## Lu2InGaC2O2 in P3m1
HLE17 results
hole eff. mass (directional harmonic avg.): 0.640 mₑ